Simulation summary

hybrid DFT (HSE06) run on cubic Mg2Ge, (110) facet, 11.2 Å thick film (remark: doubtful: it includes the strain energy of another functional's geometry) finished: surface energy σ = 0.84 J/m²
hybrid DFT (HSE06) run on rhombohedral InAl4N2P3 [R3m], (11-20) facet, 5.5 Å thick film finished: surface energy σ = 0.87 J/m²
PET-OMat-S (machine-learned potential) run on δ-Al3Ni2, (11-20) facet, 4.0 Å thick film finished: surface energy σ = 1.60 J/m²
HSE12 run on hexagonal Ta2RuFe3 [P63/mmc], (10-10) facet, 12.4 Å thick film (remark: doubtful: it includes the strain energy of another functional's geometry) finished: surface energy σ = 2.51 J/m²
r2SCAN+D3(BJ) run on orthorhombic KNa2P [Pmmn], (010) facet, 16.0 Å thick film finished: surface energy σ = 0.46 J/m²
PET-OMat-S+D3(BJ) (machine-learned potential) run on rhombohedral Hf2PtNiSi2 [R3m], (11-20) facet, 6.3 Å thick film finished: surface energy σ = 2.50 J/m²
hybrid DFT (HSE06) run on rhombohedral CaTaN2 [R-3m], (10-10) facet, 4.5 Å thick film (remark: doubtful: it includes the strain energy of another functional's geometry) finished: surface energy σ = 2.58 J/m²
PET-OMat-S (machine-learned potential) run on tetragonal MgNiN [P4/mmm], (110) facet, 13.2 Å thick film finished: surface energy σ = 0.76 J/m²
hybrid DFT (HSE06) run on trigonal PbMn2O6 [P-31m], (11-20) facet, 7.4 Å thick film (remark: not the ground state; doubtful: it includes the strain energy of another functional's geometry) finished: surface energy σ = 1.65 J/m²
hybrid DFT (HSE06) run on tetragonal Cu2ZnI4 [I-42m], (101) facet, 21.3 Å thick film finished: surface energy σ = 0.07 J/m²
SevenNet-l3i5 (machine-learned potential) run on tetragonal VAu3 [P4/nmm], (100) facet, 9.3 Å thick film finished: surface energy σ = 1.21 J/m²
TM run on monoclinic YAl3O6 [C2/c], (001) facet, 10.2 Å thick film (remark: doubtful: it includes the strain energy of another functional's geometry) finished: surface energy σ = 1.60 J/m²